compound; space group; case; theory; remark; result
RuTi; No. 221; Na impurity, chemical potentials bounded by the elemental phases or spontaneous vacancy formation, competing compounds not considered; optB86b-vdW on r²SCAN geometries; "the same calculation in r2SCAN missed its lab check; may not be converged with the cell's size; this route is in doubt"; "Q (V_Ti mechanism, equilibrium, Ru-rich, from the most stable site) 4.90 eV; equilibrium Ea for Ti-vacancy-assisted diffusion from the ground-state site, Ti-rich 7.18 eV"
Ti2N; No. 136; Re impurity, chemical potentials bounded by the elemental phases or spontaneous vacancy formation, competing compounds not considered; optB86b-vdW on r²SCAN geometries; the same calculation in r2SCAN missed its lab check; "equilibrium Ea for Ti-vacancy-assisted diffusion from the ground-state site, Ti-rich 7.09 eV; Q (V_Ti mechanism, equilibrium, N-rich, from the most stable site) 4.91 eV"